{"compound": "wurtzite CdS (P63mc) with Al on 1.39% of the Cd sites (2.8×10²⁰ cm⁻³)", "system": "periodic array of neutral dopants, at the undoped r2SCAN+rVV10 lattice, no spin-orbit coupling", "method": "TASK on r2SCAN geometries", "remark": "not checked against measurements", "host-core-aligned shift of the valence band maximum (VBM) with doping [eV]": -0.027, "valence-band-edge spectral weight after doping [%]": 97, "Al share of the VB edge [%]": 0.0, "conduction-band shift ΔEc relative to the undoped crystal, aligned at the host cores [eV]": -0.046, "CBM spectral weight [%]": 99, "Al-projected weight of the conduction-band edge [%]": 0.4}
{"compound": "In2O3 (Ia-3) with I on 4.17% of the O sites (1.9×10²¹ cm⁻³)", "system": "periodic array of neutral dopants, at the undoped r2SCAN lattice, no spin-orbit coupling", "method": "LAK on r2SCAN geometries", "remark": "not checked against measurements", "host-core-aligned shift of the valence band maximum (VBM) with doping [eV]": -0.089, "valence-band-edge spectral weight after doping [%]": 83, "I share of the VB edge [%]": 1.9, "conduction-band shift ΔEc relative to the undoped crystal, aligned at the host cores [eV]": 0.074, "CBM spectral weight [%]": 90, "I-projected weight of the conduction-band edge [%]": 2.6}
{"compound": "anatase TiO2 (I41/amd) containing 9.1×10²⁰ cm⁻³ substitutional Sn on Ti sites (3.12% site fraction)", "system": "without spin-orbit coupling, periodic arrangement of neutral dopant atoms, undoped bulk r2SCAN cell dimensions", "method": "LAK on r2SCAN geometries", "remark": "not checked against measurements", "host-core-aligned shift of the valence band maximum (VBM) with doping [eV]": -0.010, "valence-band-edge spectral weight after doping [%]": 99, "Sn share of the VB edge [%]": 0.1, "conduction-band shift ΔEc relative to the undoped crystal, aligned at the host cores [eV]": 0.041, "CBM spectral weight [%]": 92, "Sn-projected weight of the conduction-band edge [%]": 0.0}
{"compound": "Se-substituted SiGe (F-43m, 1.56% Se occupancy on the Ge site, 3.7×10²⁰ cm⁻³)", "system": "chemically ordered alloy, periodic neutral impurities, r2SCAN lattice of the undoped host, spin-orbit coupling neglected", "method": "TASK on r2SCAN geometries", "remark": "not checked against measurements; its carriers are neither clearly free nor bound", "host-core-aligned shift of the valence band maximum (VBM) with doping [eV]": -0.048, "valence-band-edge spectral weight after doping [%]": 98, "Se share of the VB edge [%]": 0.8}
{"compound": "Ge-substituted InSb (F-43m, 1.56% Ge occupancy on the Sb site, 2.3×10²⁰ cm⁻³)", "system": "periodic doping, neutral charge state, lattice vectors held at pristine r2SCAN+rVV10 values, SOC off", "method": "r2SCAN meta-GGA", "remark": "not checked against measurements", "host-core-aligned shift of the valence band maximum (VBM) with doping [eV]": 0.031, "valence-band-edge spectral weight after doping [%]": 99, "Ge share of the VB edge [%]": 1.5, "conduction-band shift ΔEc relative to the undoped crystal, aligned at the host cores [eV]": 0.012, "CBM spectral weight [%]": 100, "Ge-projected weight of the conduction-band edge [%]": 0.8}
{"compound": "InP (F-43m) with N on 1.56% of the P sites (3.1×10²⁰ cm⁻³)", "system": "periodic array of neutral dopants, at the undoped r2SCAN+rVV10 lattice, no spin-orbit coupling", "method": "TASK on r2SCAN geometries", "remark": "not checked against measurements", "host-core-aligned shift of the valence band maximum (VBM) with doping [eV]": -0.013, "valence-band-edge spectral weight after doping [%]": 98, "N share of the VB edge [%]": 0.6, "conduction-band shift ΔEc relative to the undoped crystal, aligned at the host cores [eV]": -0.411, "CBM spectral weight [%]": 51, "N-projected weight of the conduction-band edge [%]": 6.2}
{"compound": "hexagonal 2H-MoS2 (P63/mmc) with Mo sites 3.12% occupied by V (5.8×10²⁰ dopants/cm³)", "system": "layered crystal in bulk form, neutral dopant superlattice, r2SCAN+rVV10 cell parameters of the undoped host, SOC excluded", "method": "TASK on r2SCAN+rVV10 geometries", "remark": "not checked against measurements", "host-core-aligned shift of the valence band maximum (VBM) with doping [eV]": 0.077, "valence-band-edge spectral weight after doping [%]": 96, "V share of the VB edge [%]": 5.2, "conduction-band shift ΔEc relative to the undoped crystal, aligned at the host cores [eV]": 0.028, "CBM spectral weight [%]": 98, "V-projected weight of the conduction-band edge [%]": 1.2}
{"compound": "2H-MoTe2 (P63/mmc) with Re on 2% of the Mo sites (2.6×10²⁰ cm⁻³)", "system": "bulk layered crystal, periodic array of neutral dopants, at the undoped r2SCAN+rVV10 lattice, site symmetry mm2, no spin-orbit coupling", "method": "LAK on r2SCAN+rVV10 geometries", "remark": "not checked against measurements; another form is close in energy, and other methods may prefer it", "host-core-aligned shift of the valence band maximum (VBM) with doping [eV]": -0.011, "valence-band-edge spectral weight after doping [%]": 98, "Re share of the VB edge [%]": 2.9, "Ev(minority spin) − Ev(majority spin) [eV]": 0.018, "conduction-band shift ΔEc relative to the undoped crystal, aligned at the host cores [eV]": -0.002, "CBM spectral weight [%]": 95}
{"compound": "ZnO (P63mc) with Ta on 1.39% of the Zn sites (5.9×10²⁰ cm⁻³)", "system": "periodic array of neutral dopants, at the undoped r2SCAN lattice, site symmetry 3m, no spin-orbit coupling", "method": "LAK on r2SCAN geometries", "remark": "not checked against measurements; another form is close in energy, and other methods may prefer it", "host-core-aligned shift of the valence band maximum (VBM) with doping [eV]": -0.021, "valence-band-edge spectral weight after doping [%]": 89, "Ta share of the VB edge [%]": 0.0}
{"compound": "BP (F-43m) with C on 1.56% of the P sites (6.7×10²⁰ cm⁻³)", "system": "periodic array of neutral dopants, at the undoped r2SCAN lattice, no spin-orbit coupling", "method": "r2SCAN meta-GGA", "remark": "not checked against measurements", "host-core-aligned shift of the valence band maximum (VBM) with doping [eV]": 0.067, "valence-band-edge spectral weight after doping [%]": 98, "C share of the VB edge [%]": 1.4, "conduction-band shift ΔEc relative to the undoped crystal, aligned at the host cores [eV]": 0.051, "CBM spectral weight [%]": 99, "C-projected weight of the conduction-band edge [%]": 0.1}
{"compound": "R3m InGaZnO4 with 2.78% of the O atoms replaced by I (1.4×10²¹ cm⁻³)", "system": "separate Ga and Zn layers, neutral dopants (periodic supercell), site neighbored by 1 Ga and 3 Zn, pristine r2SCAN lattice, spin-orbit coupling excluded", "method": "TASK on r2SCAN geometries", "remark": "not checked against measurements", "host-core-aligned shift of the valence band maximum (VBM) with doping [eV]": -0.028, "valence-band-edge spectral weight after doping [%]": 51, "I share of the VB edge [%]": 22, "conduction-band shift ΔEc relative to the undoped crystal, aligned at the host cores [eV]": -0.081, "CBM spectral weight [%]": 94, "I-projected weight of the conduction-band edge [%]": 1.1}
{"compound": "zinc-blende SiC (3C, F-43m) with 6.25% V substitution on the Si sublattice (3.0×10²¹ dopants/cm³)", "system": "neutral dopants in a periodic supercell, lattice constants fixed at the undoped r2SCAN values, -42m site symmetry, without SOC", "method": "HSE06 on r2SCAN geometries", "remark": "not checked against measurements; another form is close in energy, and other methods may prefer it", "host-core-aligned shift of the valence band maximum (VBM) with doping [eV]": -0.235, "valence-band-edge spectral weight after doping [%]": 87, "V share of the VB edge [%]": 4.2, "Ev(minority spin) − Ev(majority spin) [eV]": 0.018, "conduction-band shift ΔEc relative to the undoped crystal, aligned at the host cores [eV]": -0.005, "CBM spectral weight [%]": 84}
{"compound": "InGaZnO4 (R3m) with [Tl_Zn] = 7.7×10²⁰ cm⁻³ (6.25% of all Zn sites)", "system": "host crystal with unmixed Ga and Zn layers at its undoped r2SCAN lattice constants, regularly spaced neutral dopants, without spin-orbit effects", "method": "r2SCAN meta-GGA", "remark": "not checked against measurements", "host-core-aligned shift of the valence band maximum (VBM) with doping [eV]": -0.051, "valence-band-edge spectral weight after doping [%]": 94, "Tl share of the VB edge [%]": 0.3, "conduction-band shift ΔEc relative to the undoped crystal, aligned at the host cores [eV]": -0.181, "CBM spectral weight [%]": 93, "Tl-projected weight of the conduction-band edge [%]": 6.9}
{"compound": "magnesium-doped GaAlAs2 (P-4m2) containing 6.8×10²⁰ cm⁻³ of substitutional Mg_Ga (6.25% of that sublattice)", "system": "chemically ordered alloy, periodic neutral impurities, r2SCAN lattice of the undoped host, spin-orbit coupling neglected", "method": "LAK on r2SCAN geometries", "remark": "not checked against measurements", "host-core-aligned shift of the valence band maximum (VBM) with doping [eV]": 0.059, "valence-band-edge spectral weight after doping [%]": 97, "Mg share of the VB edge [%]": 0.5, "conduction-band shift ΔEc relative to the undoped crystal, aligned at the host cores [eV]": 0.062, "CBM spectral weight [%]": 82, "Mg-projected weight of the conduction-band edge [%]": 0.1}
{"compound": "BP (F-43m) with C on 1.56% of the B sites (6.7×10²⁰ cm⁻³)", "system": "periodic array of neutral dopants, at the undoped r2SCAN lattice, no spin-orbit coupling", "method": "LAK on r2SCAN geometries", "remark": "not checked against measurements", "host-core-aligned shift of the valence band maximum (VBM) with doping [eV]": -0.035, "valence-band-edge spectral weight after doping [%]": 99, "C share of the VB edge [%]": 0.5, "conduction-band shift ΔEc relative to the undoped crystal, aligned at the host cores [eV]": -0.107, "CBM spectral weight [%]": 79, "C-projected weight of the conduction-band edge [%]": 3.7}
{"compound": "AlP (F-43m) with Se on 3.12% of the P sites (7.6×10²⁰ cm⁻³)", "system": "periodic array of neutral dopants, at the undoped r2SCAN lattice, no spin-orbit coupling", "method": "HSE06 on r2SCAN geometries", "remark": "not checked against measurements", "host-core-aligned shift of the valence band maximum (VBM) with doping [eV]": -0.057, "valence-band-edge spectral weight after doping [%]": 99, "Se share of the VB edge [%]": 1.4, "conduction-band shift ΔEc relative to the undoped crystal, aligned at the host cores [eV]": -0.068, "CBM spectral weight [%]": 99, "Se-projected weight of the conduction-band edge [%]": 2.0}